First-principles data

When the aqueous cleavage of the Sn-O bond of Sn(OH)3-OSn(OH)2CH3 (a cluster model of a tin-oxo resist) by H2O2 (keeping its O-O bond) (pathway with the entering group first bound to the metal, at 1 M etchant with 3 more explicit waters) is calculated with LC-ωPBE-D3(BJ)/SMD//B3LYP-D4 (remark: this method missed its lab check; includes the metal's uptake of water; the metal may hold too few waters; forms with a further bridge, which can be much lower, were left out), the Gibbs energy of the reactant complex relative to the separated reactants (25 °C) is -34.8 kJ/mol, the Gibbs energy of the first transition state relative to the separated reactants (Sn-O forms, 25 °C) is -1.6 kJ/mol, the Gibbs energy of the first intermediate relative to the separated reactants (with the bond whole and a new group other than water on the metal, 25 °C) is -31.7 kJ/mol, the Gibbs energy of the second transition state relative to the separated reactants (2 H transfers, 25 °C) is -20.6 kJ/mol, the Gibbs energy of the second intermediate relative to the separated reactants (with the bond whole and a new group other than water on the metal, 25 °C) is -26.9 kJ/mol and the Gibbs energy of the product complex relative to the separated reactants (25 °C) is 16.8 kJ/mol.

We ran PBE0-D3(BJ)/SMD//B3LYP-D4 on the aqueous-phase hydrolysis of the Si-O linkage by H3O⁺ in the Si(OH)3-OSi(OH)3 cluster representing SiO2 (1 further explicit water, etchant at 1 mol/L, associative path) (remark: this method missed its lab check; with so few waters the separated reactants lie too high, so the etchant seems too reactive) and found that its Gibbs energy of the reactant complex relative to the separated reactants (25 °C) is 16.8 kJ/mol, its Gibbs energy of the intermediate relative to the separated reactants (adduct, 25 °C) is 78.3 kJ/mol, its Gibbs energy of the second transition state relative to the separated reactants (Si-O breaks and H transfer, 25 °C) is 84.9 kJ/mol and its Gibbs energy of the product complex relative to the separated reactants (25 °C) is 38.2 kJ/mol.